Simulation summary

| Formula | Case | Theory | Remark | Result |
|---|---|---|---|---|
| InGaZnO4 with an amorphous structure | O atom (bonded to 2 In, 1 Ga and 1 Zn at 1.91 to 2.41 Å), pristine, quenched model 3 | r2SCAN with semicore states | such values missed their lab check; a learned potential made the glass | electric quadrupole coupling constant C_Q of the O-17 nucleus -2.24 MHz |
| amorphous indium-gallium oxide (1:1 In:Ga) | O atom (bonded to 2 In and 1 Ga; 2.35 Å from the defect) at an O vacancy (charge +2; the missing O was bonded to 2 In and 1 Ga; nearest metals In at 2.1 Å, Ga at 2.5 Å, In at 2.6 Å, In at 3.2 Å and In at 3.3 Å) | LAK on r2SCAN geometries | such values missed their lab check; a learned potential made the glass; includes a lasting rearrangement of the glass | electric quadrupole coupling constant C_Q of the O-17 nucleus 4.70 MHz |
| amorphous InGaZnO_x (In/Ga/Zn molar ratio 3/1/1) | O atom (bonded to 2 In and 1 Zn; 3.47 Å from the defect) at an O vacancy holding one H (charge -1; as H on metal; the missing O was bonded to 2 In and 1 Zn; nearest metals In at 1.6 Å, In at 2.1 Å, In at 2.2 Å, Zn at 2.6 Å and Zn at 3.1 Å) | LAK on r2SCAN geometries | such values missed their lab check; a learned potential made the glass; it may ionize in a larger cell; metals trap two of the electrons, and in HSE06 such forms are almost never as stable as charge +1; the sign means little, as η is near 1 | electric quadrupole coupling constant C_Q of the O-17 nucleus 3.40 MHz |
| amorphous indium-zinc oxide (1:3 In:Zn) | O atom (neighbours Zn at 1.95 Å (which has 4 O), Zn at 2.00 Å (4 O), Zn at 2.02 Å (4 O), Zn at 2.12 Å (3 O); 3.7 Å from the defect) at an O vacancy (charge 0; the missing O was bonded to 2 In and 2 Zn; nearest metals In at 1.4 Å, Zn at 2.1 Å, In at 2.7 Å, Zn at 3.2 Å and Zn at 3.3 Å) | r2SCAN | such values missed their lab check; a learned potential made the glass; includes a lasting rearrangement of the glass | electric quadrupole coupling constant C_Q of the O-17 nucleus 1.50 MHz; quadrupolar asymmetry parameter η_Q 0.86 |
| amorphous InGaZnO_x (In/Ga/Zn molar ratio 2/1/1) | O atom (bonded to 2 Ga and 2 Zn; 2.82 Å from the defect) at an O vacancy holding one H (charge -1; as H on metal; the missing O was bonded to 1 Ga and 2 Zn; nearest metals Zn at 1.6 Å, Ga at 1.6 Å, Zn at 2.2 Å, Zn at 2.6 Å and In at 3.3 Å) | HSE06 on r2SCAN geometries | such values missed their lab check; a learned potential made the glass; the structure isn't a minimum in HSE06; it may ionize in a larger cell; metals trap two of the electrons, and in HSE06 such forms are almost never as stable as charge +1 | electric quadrupole coupling constant C_Q of the O-17 nucleus 2.10 MHz |
| amorphous InGaZnO_x (In/Ga/Zn molar ratio 1/1/4) | O atom (bonded to 1 In, 1 Ga and 1 Zn at 1.87 to 2.15 Å), pristine, quenched model 1 | HSE06 on r2SCAN geometries | such values missed their lab check; a learned potential made the glass | electric quadrupole coupling constant C_Q of the O-17 nucleus 5.45 MHz |
| amorphous gallium-zinc oxide (1:2 Ga:Zn) | O atom (bonded to 1 Ga and 3 Zn; 2.87 Å from the defect) at interstitial H (charge -1; as H on metal; nearest metals Zn at 1.6 Å, Zn at 1.8 Å, Ga at 2.8 Å, Ga at 2.9 Å and Ga at 3.1 Å) | LAK on r2SCAN geometries | such values missed their lab check; a learned potential made the glass; usually not the lowest form at this charge | electric quadrupole coupling constant C_Q of the O-17 nucleus -2.75 MHz |
| amorphous InGaZnO_x (In/Ga/Zn molar ratio 1/3/2) | O atom (bonded to 1 In, 1 Ga and 1 Zn; 3.05 Å from the defect) at interstitial H (charge +1; as a hydroxyl; nearest metals Zn at 2.5 Å, In at 2.5 Å, Ga at 2.5 Å, Zn at 2.6 Å and In at 2.7 Å) | r2SCAN | such values missed their lab check; a learned potential made the glass | electric quadrupole coupling constant C_Q of the O-17 nucleus 5.58 MHz; quadrupolar asymmetry parameter η_Q 0.11 |
| amorphous InGaZnO_x (In/Ga/Zn molar ratio 3/1/2) | O atom (bonded to 1 In, 1 Ga and 1 Zn; 2.42 Å from the defect) at interstitial H (charge -1; as a hydroxyl; nearest metals In at 2.4 Å, In at 2.5 Å, Ga at 2.6 Å, Zn at 2.7 Å and Zn at 2.8 Å) | LAK on r2SCAN geometries | such values missed their lab check; a learned potential made the glass; metals trap two of the electrons, and in HSE06 such forms are almost never as stable as charge +1 | electric quadrupole coupling constant C_Q of the O-17 nucleus 4.90 MHz |
| amorphous gallium-zinc oxide (5:1 Ga:Zn) | O atom (bonded to 3 Ga; 3.35 Å from the defect) at an O vacancy (charge +2; the missing O was bonded to 1 Ga and 2 Zn; nearest metals Ga at 2.3 Å, Zn at 2.9 Å, Ga at 2.9 Å, Zn at 2.9 Å and Ga at 3.3 Å) | LAK on r2SCAN geometries | such values missed their lab check; a learned potential made the glass | electric quadrupole coupling constant C_Q of the O-17 nucleus 5.37 MHz |
| amorphous InGaZnO_x (In/Ga/Zn molar ratio 2/2/1) | O atom (bonded to 2 Ga and 1 Zn; 2.37 Å from the defect) at interstitial H (charge +1; as a hydroxyl; nearest metals Ga at 2.5 Å, In at 2.7 Å, Ga at 2.8 Å, Zn at 2.8 Å and In at 2.9 Å) | r2SCAN | such values missed their lab check; a learned potential made the glass | electric quadrupole coupling constant C_Q of the O-17 nucleus 5.00 MHz; quadrupolar asymmetry parameter η_Q 0.40 |
| amorphous InGaZnO_x (In/Ga/Zn molar ratio 10/1/1) | O atom (bonded to 2 In and 1 Ga; 2.81 Å from the defect) at an O vacancy holding two H (charge +2; as one H on metal and a hydroxyl; the missing O was bonded to 2 In, 1 Ga and 1 Zn; nearest metals In at 2.1 Å, Zn at 2.2 Å, In at 2.2 Å, Ga at 2.4 Å and Ga at 3.7 Å) | LAK on r2SCAN geometries | such values missed their lab check; a learned potential made the glass | electric quadrupole coupling constant C_Q of the O-17 nucleus 5.39 MHz |